First-principles data

Calculations on Li substituting for Zn in Ru2ZnAl3 [P4/mmm] (1 in 4) with DFT-PBEsol yield a substitution energy of -0.07 eV.
With DFT (LDA), we obtain for Ir substituting for Pd in L12 Pd3Sn [Pm-3m] (1 in 24) (remark: doubtful: it includes the strain energy of another functional's geometry) a substitution energy of 1.12 eV.
With DFT (LDA), we obtain for the point defect Te_Se (site 1 of 7) in ZrSn3SSe7 [No. 1] (1 in 14) (remark: doubtful: it includes the strain energy of another functional's geometry) a substitution energy of 0.53 eV.
Calculations on Sr substituting for Nb in β-Nb2C [P-31m] (1 in 18) with DFT-HSE06 yield a substitution energy of 5.50 eV.
Calculations on the point defect Pt_Pd in Nb2MnPd [No. 123] (1 in 8) with DFT-HSE06 yield a substitution energy of -0.62 eV.
Calculations on the point defect Hg_Zn (site 2 of 2) in La4Zn3Si5 [No. 187] (1 in 9) with MS0 (remark: doubtful: it includes the strain energy of another functional's geometry) yield a substitution energy of 0.04 eV.
Calculations on the point defect Sb_Te (site 2 of 4) in tellurium (Te) [No. 19] (1 in 32) with DFT-PBEsol yield a substitution energy of 0.36 eV.
With optB88-vdW, we obtain for the point defect Pd_V in pyrochlore Y2V2O7 (1 in 8) (remark: doubtful: it includes the strain energy of another functional's geometry) a substitution energy of 5.59 eV.